Calculated properties

CdCl₃Rb in Pnma / r2SCAN+rVV10 and r2SCAN / electron polaron coupling constant α: 2.92 / polaron binding energy for electrons: 72 meV / effective mass of the electron polaron: 0.79 mₑ / mean longitudinal optical phonon energy: 24 meV
InAl3N4 in Cm / DFT (r2SCAN) / electron polaron coupling constant α: 0.596 / polaron binding energy for electrons: 59 meV / effective mass of the electron polaron: 0.29 mₑ / mean longitudinal optical phonon energy: 97 meV
LiLa2TaO6 in P21/c / DFT (r2SCAN) / electron polaron coupling constant α: 4.66 / polaron binding energy for electrons: 337 meV / mean longitudinal optical phonon energy: 68 meV
Zn2SeS in P-4m2 / DFT (r2SCAN) / electron polaron coupling constant α: 0.459 / polaron binding energy for electrons: 17 meV / effective mass of the electron polaron: 0.18 mₑ / dimensionless Fröhlich hole–phonon coupling constant: 0.897 / polaron binding energy Ep (holes): 33 meV / polaron effective mass mp* (holes): 0.68 mₑ
BaSrGeO4 in P212121 / DFT (r2SCAN) / electron polaron coupling constant α: 2.68 / polaron binding energy for electrons: 125 meV / effective mass of the electron polaron: 0.70 mₑ / dimensionless Fröhlich hole–phonon coupling constant: 9.97 / mean longitudinal optical phonon energy: 45 meV
BiCuMo₂O₈ in P1 / DFT (r2SCAN) / electron polaron coupling constant α: 2.63 / polaron binding energy for electrons: 120 meV / effective mass of the electron polaron: 2.3 mₑ / dimensionless Fröhlich hole–phonon coupling constant: 5.79 / mean longitudinal optical phonon energy: 44 meV
InP in P42/mnm / r2SCAN+rVV10 and r2SCAN / electron polaron coupling constant α: 0.140 / polaron binding energy for electrons: 5.8 meV / effective mass of the electron polaron: 0.094 mₑ / dimensionless Fröhlich hole–phonon coupling constant: 0.367 / polaron binding energy Ep (holes): 15 meV / polaron effective mass mp* (holes): 0.76 mₑ
CaGeSeO6 in P312 / DFT (r2SCAN) / electron polaron coupling constant α: 2.10 / polaron binding energy for electrons: 154 meV / effective mass of the electron polaron: 0.90 mₑ / mean longitudinal optical phonon energy: 71 meV
AgBi₂S₆Sb in R3 / r2SCAN+rVV10 and r2SCAN / electron polaron coupling constant α: 2.39 / polaron binding energy for electrons: 65 meV / effective mass of the electron polaron: 4.8 mₑ / dimensionless Fröhlich hole–phonon coupling constant: 1.33 / polaron binding energy Ep (holes): 36 meV / polaron effective mass mp* (holes): 1.1 mₑ
ZrSnSi2O7 in C2 / DFT (r2SCAN) / electron polaron coupling constant α: 5.00 / polaron binding energy for electrons: 262 meV / dimensionless Fröhlich hole–phonon coupling constant: 6.88 / mean longitudinal optical phonon energy: 48 meV
half-Heusler PtSbSc / DFT (r2SCAN) / electron polaron coupling constant α: 0.238 / polaron binding energy for electrons: 5.8 meV / effective mass of the electron polaron: 1.2 mₑ / dimensionless Fröhlich hole–phonon coupling constant: 0.135 / polaron binding energy Ep (holes): 3.3 meV / polaron effective mass mp* (holes): 0.39 mₑ
O₄ScTa in P2₁/c / DFT (r2SCAN) / electron polaron coupling constant α: 2.40 / polaron binding energy for electrons: 193 meV / effective mass of the electron polaron: 1.3 mₑ / dimensionless Fröhlich hole–phonon coupling constant: 4.00 / polaron binding energy Ep (holes): 327 meV / polaron effective mass mp* (holes): 6.1 mₑ
As₂Pt in Pa3̄ / DFT (r2SCAN) / electron polaron coupling constant α: 0.051 / polaron binding energy for electrons: 1.3 meV / effective mass of the electron polaron: 0.14 mₑ / dimensionless Fröhlich hole–phonon coupling constant: 0.065 / polaron binding energy Ep (holes): 1.7 meV / polaron effective mass mp* (holes): 0.21 mₑ
BeCd₃O₄ in Pmn2₁ / DFT (r2SCAN) / electron polaron coupling constant α: 0.712 / polaron binding energy for electrons: 44 meV / effective mass of the electron polaron: 0.22 mₑ / dimensionless Fröhlich hole–phonon coupling constant: 1.91 / polaron binding energy Ep (holes): 121 meV / mean longitudinal optical phonon energy: 62 meV
α-O₄SrU / DFT (r2SCAN) / electron polaron coupling constant α: 4.25 / polaron binding energy for electrons: 298 meV / dimensionless Fröhlich hole–phonon coupling constant: 2.48 / polaron binding energy Ep (holes): 168 meV / polaron effective mass mp* (holes): 2.8 mₑ / mean longitudinal optical phonon energy: 65 meV
MgZn2Te3 in Cc / r2SCAN+rVV10 and r2SCAN / electron polaron coupling constant α: 0.342 / polaron binding energy for electrons: 9.6 meV / effective mass of the electron polaron: 0.15 mₑ / dimensionless Fröhlich hole–phonon coupling constant: 0.681 / polaron binding energy Ep (holes): 19 meV / mean longitudinal optical phonon energy: 28 meV